First-principles data

[MACE-MPA-0+D3(BJ) (machine-learned potential)] Zr₃HfS₆Se₂ in No. 166: volume = 23.2 Å³/atom
[SevenNet-0 (machine-learned potential)] Ba2SnO2S2 in P21/m: volume = 24.5 Å³/atom
[r2SCAN] NiZr₃O in No. 63: volume = 16.0 Å³/atom
[r2SCAN+D3(BJ)] Ti₂TaSe₄Te₂ in No. 156, biaxial ε_∥ = +2%, (0001) plane: volume = 25.1 Å³/atom
[PBEsol] PtCo₈Nb₃ in No. 156, at p = 12 GPa: volume = 11.5 Å³/atom
[PET-MAD-S 1.6 (machine-learned potential)] Ni₃PdTi₂HfP₄ in No. 6, biaxial ε_∥ = +2%, (001) plane: volume = 14.5 Å³/atom
[r2SCAN] GaAlNb₆C₂ in No. 38, biaxial ε_∥ = +1%, (010) plane: volume = 15.1 Å³/atom
[r2SCAN] Zn₂IrMgO₆ in No. 146, at p = 15 GPa: volume = 9.7 Å³/atom